DFT results

VPt in P4/mmm, +2% biaxial strain in the (001) plane, other dimensions held | LDA (VWN) | DOS within ~0.2 eV of E_F: 0.827 states/eV per atom | ⟨v_F⟩: 3.922 10⁵ m/s
tetragonal InSb₃Ti₂ in P4̄m2, #115 | OFR2 | DOS within ~0.2 eV of E_F: 0.539 states/eV per atom
tetragonal NiPdSc₂ in P4/mmm, #123 | optB88-vdW (remark: doubtful) | DOS within ~0.2 eV of E_F: 0.635 states/eV per atom
monoclinic NiPdSi₂ in Cm, #8 | PBEsol | DOS within ~0.2 eV of E_F: 0.430 states/eV per atom | ⟨v_F⟩: 5.781 10⁵ m/s | Hill-averaged shear modulus G_H: 36.71 GPa | VRH Young's modulus: 102.5 GPa | Drude plasma energy ħω_p averaged over directions: 5.913 eV | mean ρ_0 × λ over crystal directions: 9.372 10⁻¹⁶ Ω m²
tetragonal MnNiSi₄ in P4/mmm, #123 | optB86b-vdW | DOS within ~0.2 eV of E_F: 0.519 states/eV per atom
rhombohedral Hf₂PSe₂ in R3̄m, #166 | HSE06+D3(BJ) | DOS within ~0.2 eV of E_F: 0.239 states/eV per atom
Lu3TeS2 in P-3m1 | PBEsol | DOS within ~0.2 eV of E_F: 0.484 states/eV per atom | Hill-averaged shear modulus G_H: 43.49 GPa | VRH Young's modulus: 113.1 GPa | elastic stiffness constant C11: 151.8 GPa | elastic stiffness constant C12: 53.80 GPa | elastic stiffness constant C13: 75.73 GPa
monoclinic MoZr₄ in C2/m, #12, in the unit cell of Ta₄Mo | r2SCAN | DOS within ~0.2 eV of E_F: 1.063 states/eV per atom | Drude plasma energy ħω_p averaged over directions: 5.499 eV | mean ρ_0 × λ over crystal directions: 7.829 10⁻¹⁶ Ω m²
A15 Nb3Sn in Pm-3n, -0.8% uniaxial strain along [001] | r2SCAN | DOS within ~0.2 eV of E_F: 1.303 states/eV per atom | strain energy: -0.759 meV per atom | uniaxial stress (+ tensile, − compressive): -0.245 GPa
tetragonal CaIrRuSn₂ in I4̄m2, #119 | revTPSS | DOS within ~0.2 eV of E_F: 0.551 states/eV per atom
trigonal In₂Mg₃Pd₄ in P3̄m1, #164, in the unit cell of Mg₃Pd₄Al₂ | PBEsol | DOS within ~0.2 eV of E_F: 0.337 states/eV per atom
orthorhombic Au₄HfSi in Cmmm, #65 | PBEsol | DOS within ~0.2 eV of E_F: 0.220 states/eV per atom | Drude plasma energy ħω_p averaged over directions: 4.022 eV | mean ρ_0 × λ over crystal directions: 22.81 10⁻¹⁶ Ω m²